First-principles data

compound & symmetry & case & method & remark & result \\
\hline
NiPdCu8In2 & Immm & - & vdW-DF2 & - & cell volume per atom 15.3 Å3/atom \\
AuPt₃ & Cmmm, No. 65 & - & r2SCAN & - & cell volume per atom 15.8 Å3/atom \\
CoMn & Pm3̄m, No. 221 & (110) plane strained biaxially by +1.2% & MACE-MPA-0 (machine-learned potential) & - & min. optical phonon freq. at Γ (imag. as negative) 202.7 cm-1 \\
Hf₃S₅Te & R3, No. 146 & - & HSE06+D3 & - & calculated energy band gap 1.44 eV \\
Bi₂Zn₂RbCs & P3̄m1, No. 164 & - & PBEsol & - & ΔH_f -0.26 eV/atom \\
Li2CaOSe & P4/mmm & - & r2SCAN+D4 & - & directionally averaged hole effective mass (harmonic mean) 0.708 m0 \\
Al₂CuPt₃ & P4/mmm, No. 123 & constrained to the Rh₃CuAl₂ lattice & PBEsol & - & DOS within ~0.2 eV of E_F 0.381 states/eV per atom; intraband plasma frequency ω_p (isotropic average) 6.659 eV; ab-plane unscreened plasma frequency 6.791 eV; unscreened plasma frequency along c 6.387 eV; product of resistivity and electron mean free path, averaged over directions 8.680 10⁻¹⁶ Ω m²; resistivity–mean free path product in the basal plane 8.304 10⁻¹⁶ Ω m² \\
MgPb2Sn2Te5 & Imm2 & - & M06-SX & - & calculated minimum direct band gap 1.005 eV \\
AgLiPd₂Zr₂ & Amm2, No. 38 & - & HSE06 & - & DOS within ~0.2 eV of E_F 0.320 states/eV per atom; Hill shear modulus 48.70 GPa; polycrystalline Young's modulus (Hill) 128.2 GPa; ν (Hill average) 0.316; longitudinal sound speed in the polycrystalline material 4.747 km s⁻¹; polycrystalline shear wave velocity 2.463 km s⁻¹ \\
MoW₂TaP₄ & Amm2, No. 38 & - & r2SCAN & - & electron-phonon resistivity at 300 K 23.1 uOhm cm \\
RuMnCo₂Sc₂Ge₄ & C222, No. 21 & - & r2SCAN & not the ground state & DOS within ~0.2 eV of E_F 0.567 states/eV per atom; near-E_F spin polarization 9.94 %; largest local spin magnetic moment μ_spin 3.305 Bohr magnetons \\
Ti3MnFe2 & P4/mmm & at 2 GPa & SCAN & - & calculated energy band gap 0.00 eV \\
Li2SrSiS4 & I-42m & - & PBEsol & - & second-order elastic constant C13 30.96 GPa; second-order elastic constant C33 60.57 GPa; second-order elastic constant C44 26.63 GPa; ν (Hill average) 0.265; longitudinal sound speed in the polycrystalline material 5.476 km s⁻¹; polycrystalline shear wave velocity 3.095 km s⁻¹ \\
In₂AuSrGe & I4mm, No. 107 & uniaxial [110] strain of -0.5% & OFR2 & - & cell volume per atom 24.1 Å3/atom \\
Hf2RhAu3 & P4mm & -0.5% uniaxial strain along [110] & r2SCAN & - & min. optical phonon freq. at Γ (imag. as negative) 68.31 cm-1 \\
AlAgSiS₄ & I4̄, No. 82 & - & optB86b-vdW & - & calculated minimum direct band gap 3.097 eV \\